Relaxed structures from a DFT study of an ordered monolayer of the silanetriol C8H20O3Si (O-H* + R-Si(OH)3 → O-Si(OH)2R* + H2O, R = octyl) on hydroxylated rutile SnO2(110), with 4.7 terminal OH and 4.7 bridging OH per nm²

They can include metastable forms, forms that only their symmetry keeps from distorting, and reference structures, such as a clean host or a free molecule. Many lattices were held, and may come from another functional. Learned potentials proposed many of the starting structures, and made any amorphous part.

A slab (16 C, 44 H, 40 O, 2 Si and 16 Sn atoms), relaxed in rev-vdW-DF2 with the first 30 atoms held:
118
Lattice="5.2423 3.6658 0 -3.8451 5.4987 0 0 0 48" pbc="T T F"
H -3.019 5.641 1
H -0.397 7.474 1
O -0.925 6.793 1.441
O 1.696 8.625 1.441
H 0.099 5.422 1.69
H 2.72 7.255 1.69
O 0.629 4.676 2.104
O 3.25 6.509 2.104
O 0.581 1.953 3.237
O 3.203 3.786 3.237
Sn -1.187 7.276 3.388
Sn 1.435 9.109 3.388
Sn -0.587 3.626 3.462
Sn 2.034 5.459 3.462
O -1.748 5.299 3.634
O 0.874 7.132 3.634
O 0.795 4.442 4.742
O 3.417 6.274 4.742
O -0.051 0.072 5.446
O 2.571 1.905 5.446
O -1.353 4.724 6.709
Sn -2.531 6.41 6.744
O 1.268 6.557 6.709
Sn 0.09 8.243 6.744
Sn -1.915 2.737 6.799
Sn 0.706 4.57 6.799
O 0.138 2.592 6.854
O 2.76 4.425 6.854
O -3.81 5.448 8.051
O -1.189 7.281 8.051
O -1.971 2.819 8.882
O 0.65 4.653 8.875
Sn 2.608 1.854 10.127
O 0.554 1.998 10.065
Sn 5.227 3.687 10.12
O 3.175 3.832 10.055
Sn -0.616 3.685 10.208
Sn 1.994 5.508 10.212
O 0.822 7.202 10.243
O -1.805 5.368 10.252
O -1.863 2.668 11.523
O 0.742 4.517 11.541
O 2.512 2.005 12.209
O 5.126 3.82 12.212
O -1.398 4.796 13.349
O 1.204 6.636 13.335
Sn 1.272 0.968 13.477
Sn 3.9 2.81 13.525
Sn -1.971 2.821 13.587
Sn 0.638 4.669 13.676
O 0.117 2.661 13.818
O 2.706 4.46 13.754
O -3.788 5.507 14.886
O -1.163 7.189 14.86
H -0.617 6.465 15.361
O 2.954 6.746 15.561
O 0.372 5.187 15.683
H 2.001 6.571 15.748
H 1.886 2.795 15.954
H 3.72 5.708 16.282
Si -0.059 0.152 16.61
O 2.003 3.397 16.72
O -0.876 1.527 16.888
O 0.501 7.972 17.019
H 3.386 2.735 17.145
Si 0.876 4.527 17.165
H -1.717 6.559 17.325
H -1.848 4.819 17.604
H -0.481 2.821 17.712
C -2.4 5.763 17.652
H 2.402 6.354 17.95
O -0.264 3.744 18.035
C 1.65 5.687 18.391
H 0.851 6.351 18.754
C -2.81 6.031 19.124
H 0.401 1.433 19.203
H 3.049 4.237 19.258
H -3.414 5.182 19.498
C 2.258 4.936 19.59
H -0.985 7.064 19.619
H -0.94 5.318 19.938
C -1.58 6.216 20.015
H -1.564 2.81 20.133
H 1.48 4.318 20.078
C 2.844 5.922 20.604
H 2.074 6.68 20.846
C -1.891 6.491 21.485
H 1.33 1.904 21.571
H 4.096 4.514 21.682
C 3.323 5.277 21.903
H -2.493 5.659 21.903
H -0.012 7.482 21.867
H 0.002 5.746 22.213
C -0.614 6.663 22.308
H -0.5 3.159 22.423
H 2.481 4.733 22.377
C -1.362 2.64 22.887
H -2.127 3.422 23.061
C -0.844 6.96 23.789
H 2.39 2.38 23.89
H -0.146 1.289 24.063
H 1.042 7.957 24.11
C -0.937 2.047 24.228
H -1.438 6.142 24.242
H 1.077 6.221 24.445
C 0.462 7.133 24.566
H 3.45 5.169 24.676
H 0.409 3.652 24.764
C -0.434 3.096 25.22
H -1.232 3.844 25.392
C 0.251 7.416 26.052
H 3.495 2.831 26.2
H 0.819 1.762 26.404
H -0.282 6.584 26.542
C 0.007 2.493 26.552
H 1.209 7.558 26.578
H -0.829 1.965 27.041
H 0.372 3.263 27.249

A slab (16 C, 44 H, 40 O, 2 Si and 16 Sn atoms), relaxed in rev-vdW-DF2 with the first 30 atoms held:
118
Lattice="-6.4663 3.6658 0 -5.2423 -3.6658 0 0 0 48" pbc="T T F"
H -10.882 0.142 1
H -8.261 1.975 1
O -8.788 1.294 1.441
O -6.167 3.127 1.441
H -7.765 -0.077 1.69
H -5.144 1.756 1.69
O -7.235 -0.822 2.104
O -4.614 1.011 2.104
O -4.661 -1.713 3.237
O -2.04 0.12 3.237
Sn -9.05 1.777 3.388
Sn -6.429 3.61 3.388
Sn -5.829 -0.04 3.462
Sn -3.208 1.793 3.462
O -9.611 -0.2 3.634
O -6.99 1.633 3.634
O -7.068 -1.057 4.742
O -4.447 0.776 4.742
O -5.293 -3.594 5.446
O -2.672 -1.761 5.446
O -9.216 -0.775 6.709
Sn -10.395 0.911 6.744
O -6.595 1.058 6.709
Sn -7.773 2.744 6.744
Sn -7.157 -0.928 6.799
Sn -4.536 0.904 6.799
O -5.104 -1.074 6.854
O -2.483 0.759 6.854
O -9.052 1.782 8.051
O -6.431 3.615 8.051
O -7.223 -0.841 8.878
O -4.588 0.99 8.873
Sn -5.264 -3.638 10.131
Sn -2.639 -1.805 10.12
O -4.698 -1.664 10.061
O -2.072 0.181 10.056
Sn -8.501 -1.815 10.22
O -9.676 -0.127 10.239
Sn -5.86 0.028 10.192
O -7.044 1.712 10.243
O -7.117 -0.954 11.511
O -4.514 0.846 11.551
O -5.377 -3.503 12.239
O -2.723 -1.673 12.179
O -9.294 -0.705 13.297
Sn -3.982 -2.674 13.493
Sn -1.378 -0.858 13.545
O -6.63 1.15 13.485
Sn -7.224 -0.828 13.562
O -2.507 0.852 13.734
Sn -4.587 1.014 13.701
O -5.179 -0.99 13.839
O -9.103 1.781 14.802
O -6.385 3.578 14.921
H -8.326 0.546 15.42
O -7.821 -0.338 15.563
O -4.417 1.435 15.744
H -8.514 -1.057 15.785
H -3.393 -1.2 15.943
O -6.477 -2.294 16.634
Si -0.217 0.106 16.592
O -3.648 -0.894 16.875
H -6.27 -1.405 17.032
O -7.498 2.41 17.079
H -2.025 -1.144 17.166
Si -4.359 0.56 17.155
H -9.58 0.625 17.399
H -6.598 0.883 17.464
O -5.908 0.189 17.64
C -10.498 0.163 17.777
H -5.017 2.782 17.996
H -8.241 -1.391 18.422
H -2.463 0.631 18.617
C -3.373 1.254 18.606
H -5.032 -1.921 18.943
C -4.474 -2.858 19.109
H -5.185 -3.549 19.605
H -2.767 -1.67 19.727
H -9.031 0.264 19.993
C -4.002 1.173 20.007
C -9.768 1.084 20.058
H -4.835 1.892 20.116
H -4.448 0.176 20.175
H -7.674 -1.256 20.841
H -2.126 0.68 20.944
C -2.923 1.44 21.063
C -3.753 -2.435 21.511
H -4.502 -1.623 21.595
H -10.753 0.304 21.807
H -2.124 -1.22 22.266
H -8.297 0.708 22.353
C -3.395 1.439 22.516
C -9.077 1.48 22.496
H -3.887 0.475 22.749
H -4.166 2.218 22.663
H -6.985 -1.033 23.242
H -6.703 -2.771 23.312
C -7.476 -1.997 23.486
C -9.54 1.468 23.952
H -3.857 -1.428 24.098
H -10.034 0.499 24.167
H -1.466 -1.001 24.763
H -7.632 0.928 24.815
C -7.868 -2.002 24.963
C -8.417 1.692 24.965
H -8.622 -1.215 25.149
H -3.123 0.706 25.209
H -6.173 -0.841 25.636
H -5.921 -2.586 25.697
C -6.671 -1.796 25.894
C -8.913 1.649 26.41
H -3.217 -1.248 26.587
H -9.37 0.672 26.641
H -8.097 1.818 27.129
C -7.043 -1.799 27.376
H -7.759 -0.994 27.607
H -2.269 0.912 27.664
H -6.158 -1.654 28.015

A slab (16 C, 44 H, 40 O, 2 Si and 16 Sn atoms), relaxed in rev-vdW-DF2 with the first 30 atoms held:
118
Lattice="5.2423 3.6658 0 -3.8451 5.4987 0 0 0 48" pbc="T T F"
H -3.019 5.641 1
H -0.397 7.474 1
O -0.925 6.793 1.441
O 1.696 8.625 1.441
H 0.099 5.422 1.69
H 2.72 7.255 1.69
O 0.629 4.676 2.104
O 3.25 6.509 2.104
O 0.581 1.953 3.237
O 3.203 3.786 3.237
Sn -1.187 7.276 3.388
Sn 1.435 9.109 3.388
Sn -0.587 3.626 3.462
Sn 2.034 5.459 3.462
O -1.748 5.299 3.634
O 0.874 7.132 3.634
O 0.795 4.442 4.742
O 3.417 6.274 4.742
O -0.051 0.072 5.446
O 2.571 1.905 5.446
O -1.353 4.724 6.709
Sn -2.531 6.41 6.744
O 1.268 6.557 6.709
Sn 0.09 8.243 6.744
Sn -1.915 2.737 6.799
Sn 0.706 4.57 6.799
O 0.138 2.592 6.854
O 2.76 4.425 6.854
O -3.81 5.448 8.051
O -1.189 7.281 8.051
O 0.658 4.655 8.886
O 3.27 6.474 8.886
O 0.556 2.004 10.036
Sn -0.012 0.029 10.114
Sn 2.606 1.845 10.109
O 3.172 3.83 10.096
Sn -0.621 3.678 10.218
O -1.803 5.362 10.22
Sn 2 5.518 10.24
O 0.82 7.209 10.255
O -1.863 2.689 11.563
O 0.722 4.531 11.554
O -0.079 0.186 12.19
O 2.498 1.932 12.182
O 1.254 6.622 13.334
Sn 3.893 2.79 13.39
O -1.418 4.785 13.478
Sn 1.263 0.982 13.556
Sn 0.642 4.68 13.669
Sn 3.279 6.471 13.699
O 0.126 2.673 13.774
O 2.707 4.457 13.764
O -1.155 7.328 14.837
O 1.457 8.947 14.774
H -0.558 6.573 15.225
H 4.759 3.688 15.597
O 0.38 5.398 15.621
O -1.921 2.859 15.779
H 2.687 3.688 16.313
O 3.587 3.935 16.601
H -2.082 4.391 16.568
O 0.376 1.808 16.749
Si -1.289 1.867 16.926
H 0.932 1.016 17.011
O -1.795 5.156 17.143
Si -0.118 5.311 17.207
H 0.748 3.197 17.507
H -0.506 7.63 17.839
O 0.718 4.1 17.932
C 0.046 6.806 18.311
H 1.088 7.161 18.392
C 3.52 5.864 18.703
H 2.519 5.431 18.857
H -1.775 3.268 18.957
H 4.798 4.144 19.163
C -0.709 1.46 19.605
H -1.534 6.036 19.613
H 0.232 2.037 19.657
C -0.557 6.545 19.72
H 0.693 4.828 20.116
H -0.781 7.521 20.195
C 0.337 5.725 20.653
H 3.04 4.319 20.931
H 1.241 6.314 20.904
C 3.999 4.865 21.013
H 1.462 8.669 21.287
H -1.479 2.16 21.512
H -1.265 4.704 21.686
C 4.967 4.05 21.87
C -0.345 5.264 21.943
H 0.635 0.978 22.078
H 0.917 3.527 22.149
H -0.673 6.137 22.542
C 0.575 4.373 22.78
H 3.427 2.992 22.941
H 1.49 4.938 23.042
C 4.345 3.563 23.177
H 1.806 7.353 23.384
H -0.965 3.243 23.805
H 4.015 4.433 23.778
C 1.432 8.186 24.013
C -0.051 3.813 24.057
H 1.226 2.075 24.181
H -2.916 5.101 24.308
H -0.381 4.646 24.708
C 0.915 2.914 24.833
H -0.126 7.025 24.957
H 1.837 3.482 25.052
C 0.765 7.606 25.261
H 2.081 5.88 25.471
H 0.388 8.433 25.893
H -0.576 1.774 25.951
C 0.337 2.364 26.135
C 1.703 6.72 26.079
H 2.577 7.289 26.434
H 1.059 1.713 26.653
H 0.068 3.182 26.825
H 1.197 6.294 26.961

A slab (8 H, 36 O and 16 Sn atoms), relaxed in rev-vdW-DF2 with the first 30 atoms held:
60
Lattice="-6.4663 3.6658 0 -5.2423 -3.6658 0 0 0 48" pbc="T T F"
H -10.882 0.142 1
H -8.261 1.975 1
O -8.788 1.294 1.441
O -6.167 3.127 1.441
H -7.765 -0.077 1.69
H -5.144 1.756 1.69
O -7.235 -0.822 2.104
O -4.614 1.011 2.104
O -4.661 -1.713 3.237
O -2.04 0.12 3.237
Sn -9.05 1.777 3.388
Sn -6.429 3.61 3.388
Sn -5.829 -0.04 3.462
Sn -3.208 1.793 3.462
O -9.611 -0.2 3.634
O -6.99 1.633 3.634
O -7.068 -1.057 4.742
O -4.447 0.776 4.742
O -5.293 -3.594 5.446
O -2.672 -1.761 5.446
O -9.216 -0.775 6.709
Sn -10.395 0.911 6.744
O -6.595 1.058 6.709
Sn -7.773 2.744 6.744
Sn -7.157 -0.928 6.799
Sn -4.536 0.904 6.799
O -5.104 -1.074 6.854
O -2.483 0.759 6.854
O -9.052 1.782 8.051
O -6.431 3.615 8.051
O -7.229 -0.832 8.865
O -4.597 0.996 8.865
O -4.701 -1.661 10.041
O -2.073 0.18 10.043
Sn -2.645 -1.801 10.133
Sn -5.266 -3.636 10.155
Sn -8.496 -1.812 10.189
O -9.673 -0.127 10.248
Sn -5.868 0.024 10.171
O -7.048 1.709 10.257
O -7.109 -0.982 11.491
O -4.499 0.833 11.511
O -2.758 -1.637 12.201
O -5.375 -3.489 12.262
O -9.283 -0.706 13.284
O -6.641 1.13 13.399
Sn -7.232 -0.832 13.538
Sn -3.962 -2.665 13.563
Sn -1.386 -0.867 13.58
Sn -4.588 0.988 13.593
O -2.516 0.855 13.799
O -5.187 -0.996 13.857
O -9.027 1.726 14.871
O -6.423 3.604 14.938
H -5.889 2.868 15.375
H -8.269 0.519 15.461
O -7.749 -0.389 15.619
O -4.712 1.583 15.591
H -8.458 -1.062 15.854
H -4.944 0.849 16.193

A slab (16 C, 48 H, 58 O, 2 Si and 24 Sn atoms), relaxed in rev-vdW-DF2 with the first 45 atoms held:
148
Lattice="-9.0874 1.8329 0 1.2239 -7.3316 0 0 0 48" pbc="T T F"
H -7.037 -5.356 1
H -4.416 -3.524 1
H -1.795 -1.691 1
O -4.943 -4.205 1.441
O -2.322 -2.372 1.441
O -8.788 1.294 1.441
H -3.92 -5.576 1.69
H -1.299 -3.743 1.69
H -7.765 -0.077 1.69
O -3.39 -6.321 2.104
O -0.769 -4.488 2.104
O -7.235 -0.822 2.104
O -7.282 -3.546 3.237
O -4.661 -1.713 3.237
O -2.04 0.12 3.237
Sn -5.205 -3.722 3.388
Sn -2.584 -1.889 3.388
Sn -9.05 1.777 3.388
Sn -1.984 -5.538 3.462
Sn -8.45 -1.872 3.462
Sn -5.829 -0.04 3.462
O -5.766 -5.699 3.634
O -3.145 -3.866 3.634
O -0.524 -2.033 3.634
O -0.602 -4.723 4.742
O -7.068 -1.057 4.742
O -4.447 0.776 4.742
O 1.173 -7.26 5.446
O -5.293 -3.594 5.446
O -2.672 -1.761 5.446
Sn -6.549 -4.588 6.744
O -2.75 -4.44 6.709
Sn -3.928 -2.755 6.744
O -0.129 -2.607 6.709
Sn -1.307 -0.922 6.744
O -6.595 1.058 6.709
Sn -0.691 -4.594 6.799
Sn -7.157 -0.928 6.799
Sn -4.536 0.904 6.799
O -1.259 -6.572 6.854
O -7.725 -2.907 6.854
O -5.104 -1.074 6.854
O -5.207 -3.717 8.051
O -2.586 -1.884 8.051
O -9.052 1.782 8.051
O -3.372 -6.343 8.873
O -0.751 -4.511 8.872
O -7.214 -0.845 8.873
Sn 1.205 -7.307 10.137
Sn -5.263 -3.638 10.128
O -7.317 -3.495 10.066
Sn -2.639 -1.806 10.129
O -4.692 -1.659 10.061
O -2.072 0.174 10.071
O -5.826 -5.623 10.244
Sn -2.032 -5.479 10.202
O -3.205 -3.788 10.236
Sn 0.599 -3.644 10.199
O -0.581 -1.958 10.236
Sn -5.869 0.022 10.2
O -0.663 -4.638 11.504
O -7.115 -0.97 11.523
O -4.523 0.865 11.53
O 1.129 -7.197 12.239
O -5.355 -3.503 12.213
O -2.734 -1.65 12.219
O -2.813 -4.351 13.302
O -0.186 -2.505 13.338
O -6.674 1.127 13.434
Sn -6.596 -4.515 13.532
Sn -3.97 -2.673 13.499
Sn -1.354 -0.845 13.54
Sn -3.385 -6.312 13.631
Sn -0.76 -4.499 13.576
O -7.781 -2.869 13.634
Sn -7.22 -0.86 13.613
O -1.326 -6.509 13.724
O -5.127 -0.989 13.823
O -5.187 -3.694 14.888
O -2.563 -1.92 14.918
O 1.216 -7.296 14.955
H -4.627 -4.459 15.302
H -2.017 -2.673 15.346
O -0.927 -3.968 15.544
O -3.675 -5.7 15.584
O -7.446 -0.918 15.619
H -8.347 -1.3 15.804
H -1.091 -4.783 16.085
H -4.547 -1.211 16.531
Si 0.834 -7.001 16.611
O -0.736 -6.536 16.599
H -6.856 -3.106 16.587
H -7.028 0.05 16.653
H -2.685 0.122 16.743
O -4.221 -0.48 17.09
Si -5.075 0.967 17.097
C -7.202 -3.827 17.346
O -0.338 -1.089 17.438
O -6.665 0.689 17.385
H -3.205 -3.341 17.577
H -6.297 -4.328 17.734
H -8.522 0.55 17.777
H 0.434 -4.203 18.052
H -1.976 -5.506 18.345
C -3.066 -5.351 18.44
C -7.903 -3.057 18.487
C -3.35 -3.844 18.553
H -6.173 -1.771 18.632
H -4.405 -3.677 18.834
H 0.618 -5.576 19.148
H -2.957 -1.158 19.085
H -1.396 -3.198 19.2
C -6.893 -2.258 19.316
H -3.348 -5.843 19.39
C -2.429 -3.194 19.594
H -8.079 -0.48 19.57
H -6.3 -2.961 19.933
C -2.82 -1.772 19.992
C -7.506 -1.178 20.207
H -0.852 -0.954 20.341
H -5.586 -0.203 20.309
H -2.417 -3.83 20.501
H -3.803 -1.798 20.5
H -1.356 -6.437 20.635
H -6.077 -5.759 20.671
H -8.24 -1.619 20.907
C -1.792 -1.102 20.906
C -6.447 -0.386 20.979
C -2.268 0.237 21.469
C -6.942 0.956 21.521
H -3.749 -5.492 21.642
H 0.879 -6.129 21.675
H -1.541 -1.78 21.747
H -6.053 -1.002 21.811
H -5.395 -3.592 21.905
H -3.177 0.07 22.08
H -0.908 -4.387 22.19
H -7.821 0.798 22.174
C 0.005 -6.367 22.31
C -4.641 -5.603 22.286
C -5.095 -4.222 22.759
C -0.529 -5.087 22.954
H 0.379 -7.049 23.097
H -4.31 -6.205 23.153
H -4.291 -3.694 23.294
H -5.962 -4.295 23.436
H 0.251 -4.563 23.529
H -1.364 -5.308 23.639

A slab (16 C, 48 H, 58 O, 2 Si and 24 Sn atoms), relaxed in rev-vdW-DF2 with the first 45 atoms held:
148
Lattice="7.8635 5.4987 0 -3.8451 5.4987 0 0 0 48" pbc="T T F"
H -3.019 5.641 1
H -0.397 7.474 1
H 2.224 9.307 1
O -0.925 6.793 1.441
O 1.696 8.625 1.441
O 4.318 10.458 1.441
H 0.099 5.422 1.69
H 2.72 7.255 1.69
H 5.341 9.088 1.69
O 0.629 4.676 2.104
O 3.25 6.509 2.104
O 5.871 8.342 2.104
O 0.581 1.953 3.237
O 3.203 3.786 3.237
O 5.824 5.619 3.237
Sn -1.187 7.276 3.388
Sn 1.434 9.109 3.388
Sn 4.056 10.941 3.388
Sn -0.587 3.626 3.462
Sn 2.034 5.459 3.462
Sn 4.655 7.292 3.462
O -1.748 5.299 3.634
O 0.873 7.132 3.634
O 3.495 8.965 3.634
O 0.795 4.442 4.742
O 3.417 6.274 4.742
O 6.038 8.107 4.742
O -0.051 0.072 5.446
O 2.571 1.905 5.446
O 5.192 3.737 5.446
O -1.353 4.724 6.709
Sn -2.531 6.41 6.744
O 1.268 6.557 6.709
Sn 0.09 8.243 6.744
O 3.89 8.39 6.709
Sn 2.711 10.076 6.744
Sn -1.915 2.737 6.799
Sn 0.706 4.57 6.799
Sn 3.328 6.403 6.799
O 0.138 2.592 6.854
O 2.76 4.425 6.854
O 5.381 6.258 6.854
O -3.81 5.448 8.051
O -1.189 7.281 8.051
O 1.433 9.114 8.051
O -1.966 2.822 8.877
O 0.645 4.645 8.877
O 3.275 6.481 8.873
Sn -0.006 0.02 10.138
Sn 2.605 1.848 10.132
O 0.554 1.993 10.053
Sn 5.231 3.691 10.111
O 3.171 3.827 10.073
O 5.808 5.673 10.063
Sn -0.624 3.67 10.217
O -1.798 5.362 10.249
Sn 1.991 5.508 10.2
O 0.817 7.2 10.233
Sn 4.631 7.354 10.2
O 3.447 9.037 10.236
O 0.739 4.49 11.531
O 3.377 6.349 11.492
O -1.875 2.689 11.555
O -0.072 0.168 12.248
O 2.49 1.967 12.229
O 5.158 3.839 12.173
O 1.179 6.612 13.237
O 3.841 8.457 13.339
Sn 3.915 2.811 13.455
Sn 6.523 4.643 13.493
O -1.395 4.796 13.481
Sn 1.298 0.98 13.587
Sn 0.667 4.637 13.628
Sn 3.256 6.483 13.551
O 2.756 4.484 13.652
Sn 5.878 8.309 13.684
O 0.082 2.621 13.833
O 5.335 6.301 13.794
O 1.469 9.093 14.828
O 2.7 1.917 14.915
O 4.081 10.871 14.949
H 1.977 8.294 15.229
H 4.602 10.102 15.392
O 2.689 6.849 15.489
O 0.697 5.005 15.629
H 1.951 6.184 15.68
O 5.447 8.67 15.669
H 1.035 4.217 16.161
H -0.534 0.823 16.325
Si 2.697 1.974 16.649
H -0.788 5.332 16.585
H 3.816 6.552 16.563
H 1.289 7.958 16.942
O -0.697 1.546 16.979
O -1.469 5.909 17.029
H 0.542 2.395 17.12
O 1.427 2.908 17.099
O 4.631 6.466 17.139
Si 5.652 7.74 17.051
H 4.099 3.854 17.244
C 0.347 8.264 17.411
H 2.053 6.531 18.479
H -1.557 4.083 18.597
C 5.576 8.755 18.614
H 4.583 9.247 18.627
C 0.488 7.959 18.922
H 0.545 5.78 19.024
C 1.219 6.641 19.199
H -0.209 1.532 19.262
H 3.356 2.478 19.437
H 1.076 8.784 19.363
H 5.16 6.97 19.811
C 5.765 7.892 19.886
H 3.401 5.229 20.069
C -0.634 2.028 20.15
H -0.05 2.96 20.287
H -2.382 5.819 20.635
C 1.805 6.573 20.61
H 1.986 4.417 20.75
H 2.454 7.459 20.765
H 5.37 8.447 20.759
C 2.63 5.313 20.86
H 6.879 5.67 21.205
C -0.417 1.111 21.354
H 0.997 6.649 21.36
C 1.064 0.781 21.561
H 4.946 4.027 21.636
H 1.628 1.725 21.698
H -0.648 4.566 21.966
C 3.308 5.297 22.23
H -0.827 1.576 22.271
H 3.918 6.216 22.341
H 3.59 3.157 22.356
C 4.2 4.076 22.451
H -3.078 4.415 22.625
C -2.502 5.354 22.746
C -1.017 5.021 22.904
H 2.538 5.344 23.026
H -0.448 5.962 23.029
H -2.875 5.822 23.677
C 4.92 4.083 23.797
H 5.561 4.975 23.895
H 1.718 8.694 23.917
H -1.281 3.145 23.985
H 0.351 3.841 24.14
C -0.721 4.09 24.079
H 4.203 4.095 24.634
H -1.014 4.553 25.035

A slab (16 C, 48 H, 58 O, 2 Si and 24 Sn atoms), relaxed in rev-vdW-DF2 with the first 45 atoms held:
148
Lattice="-9.0874 1.8329 0 1.2239 -7.3316 0 0 0 48" pbc="T T F"
H -7.037 -5.356 1
H -4.416 -3.524 1
H -1.795 -1.691 1
O -4.943 -4.205 1.441
O -2.322 -2.372 1.441
O -8.788 1.294 1.441
H -3.92 -5.576 1.69
H -1.299 -3.743 1.69
H -7.765 -0.077 1.69
O -3.39 -6.321 2.104
O -0.769 -4.488 2.104
O -7.235 -0.822 2.104
O -7.282 -3.546 3.237
O -4.661 -1.713 3.237
O -2.04 0.12 3.237
Sn -5.205 -3.722 3.388
Sn -2.584 -1.889 3.388
Sn -9.05 1.777 3.388
Sn -1.984 -5.538 3.462
Sn -8.45 -1.872 3.462
Sn -5.829 -0.04 3.462
O -5.766 -5.699 3.634
O -3.145 -3.866 3.634
O -0.524 -2.033 3.634
O -0.602 -4.723 4.742
O -7.068 -1.057 4.742
O -4.447 0.776 4.742
O 1.173 -7.26 5.446
O -5.293 -3.594 5.446
O -2.672 -1.761 5.446
Sn -6.549 -4.588 6.744
O -2.75 -4.44 6.709
Sn -3.928 -2.755 6.744
O -0.129 -2.607 6.709
Sn -1.307 -0.922 6.744
O -6.595 1.058 6.709
Sn -0.691 -4.594 6.799
Sn -7.157 -0.928 6.799
Sn -4.536 0.904 6.799
O -1.259 -6.572 6.854
O -7.725 -2.907 6.854
O -5.104 -1.074 6.854
O -5.207 -3.717 8.051
O -2.586 -1.884 8.051
O -9.052 1.782 8.051
O -3.374 -6.346 8.875
O -0.751 -4.516 8.875
O -7.211 -0.844 8.875
Sn 1.205 -7.309 10.131
Sn -5.261 -3.639 10.126
O -7.316 -3.496 10.068
Sn -2.639 -1.809 10.128
O -4.692 -1.66 10.062
O -2.073 0.171 10.071
O -5.827 -5.623 10.245
Sn -2.034 -5.483 10.205
O -3.203 -3.791 10.234
Sn 0.601 -3.645 10.197
O -0.582 -1.961 10.237
Sn -5.868 0.021 10.212
O -0.662 -4.64 11.508
O -7.123 -0.97 11.528
O -4.52 0.867 11.541
O 1.12 -7.194 12.224
O -5.344 -3.506 12.209
O -2.729 -1.673 12.219
O -2.814 -4.367 13.328
O -0.179 -2.514 13.375
O -6.679 1.121 13.425
Sn -6.592 -4.515 13.507
Sn -3.966 -2.686 13.515
Sn -1.356 -0.854 13.526
Sn -0.753 -4.516 13.575
Sn -7.213 -0.859 13.625
Sn -3.391 -6.324 13.659
O -7.77 -2.862 13.653
O -1.332 -6.526 13.755
O -5.118 -1 13.791
O 1.205 -7.267 14.903
O -5.2 -3.705 14.887
O -2.544 -1.945 14.918
H -4.659 -4.48 15.319
H -2.008 -2.699 15.343
O -3.772 -5.746 15.612
O -0.912 -4.073 15.552
O -7.362 -0.889 15.661
H -7.909 -1.689 15.846
H -1.194 -4.874 16.052
H -8.51 -0.043 16.476
Si 0.894 -7.147 16.592
H -6.808 -3.261 16.629
H -4.907 -1.181 16.592
O -0.701 -6.856 16.741
H -2.634 -0.217 16.781
O 0.057 -1.318 17.139
O -4.351 -0.55 17.094
Si -3.735 -6.322 17.179
C -7.245 -3.925 17.394
H -7.244 0.623 17.656
H -1.738 -4.99 17.843
H -6.375 -4.407 17.874
H -3.835 -3.414 17.917
O -6.412 1.07 17.916
H 0.356 -4.253 17.953
C -2.701 -5.254 18.299
C -7.998 -3.084 18.447
H -6.327 -1.718 18.59
C -3.406 -3.971 18.775
H -1.695 -2.651 18.816
H 0.499 -5.569 19.117
H -2.429 -5.871 19.178
C -7.025 -2.237 19.274
H -4.264 -4.237 19.418
C -2.442 -3.051 19.528
H -8.325 -0.533 19.525
H -3.779 -1.348 19.555
H -6.395 -2.909 19.889
H -1.519 -0.462 20.08
C -7.701 -1.189 20.161
H -5.903 -0.003 20.238
H -1.869 -3.654 20.259
C -3.125 -1.896 20.259
H -7.844 1.493 20.79
H -8.4 -1.68 20.866
C -2.122 -0.928 20.886
C -6.697 -0.33 20.934
H -3.791 -2.302 21.046
H -3.535 0.696 21.139
H 0.024 -5.71 21.429
H -4.299 -5.228 21.528
H -1.402 -1.494 21.508
C -7.32 0.912 21.574
H -6.197 -0.942 21.71
C -2.767 0.168 21.735
H -6.209 -3.659 22.118
C -0.537 -6.148 22.277
C -5.071 -5.518 22.264
H -8.098 0.611 22.302
H -1.917 -4.467 22.489
H -3.316 -0.296 22.578
H 0.215 -6.673 22.893
C -5.685 -4.261 22.881
H -4.541 -6.095 23.044
C -1.184 -5.028 23.093
H -4.916 -3.62 23.343
H -0.434 -4.31 23.462
H -6.421 -4.517 23.66
H -1.72 -5.434 23.967
